Formula & Case & Functional & Remark & Result \\
\hline
gaseous Ru(PH3) & name: (phosphine)ruthenium & ωB97M-V//ωB97X-D3(BJ) & not checked against measurements; a species has a lower, rearranged form; a ground state's spin is unsure; spin-contaminated & electron affinity (adiabatic) 0.39 eV \\
gaseous Al(SH) & name: (sulfanyl)aluminium & PBE0-D3(BJ)//ωB97X-D3(BJ) & not checked against measurements; more diffuse functions might bind the anion more & electron affinity (adiabatic) 0.43 eV; vertical electron detachment energy of the anion 0.47 eV \\
gaseous BCl3(NMe3) & name: trichloro(trimethylamine)boron & PBE0-D3(BJ)//ωB97X-D3(BJ) & not checked against measurements; the ion is at best metastable; a dipole-bound anion wouldn't show in this basis & AEA to a weakly bound anionic complex of fragments -0.49 eV \\
gaseous TeCl2 & name: tellurium dichloride & B2GP-PLYP-D3(BJ)//ωB97X-D3(BJ) & - & electron affinity (adiabatic) 2.70 eV \\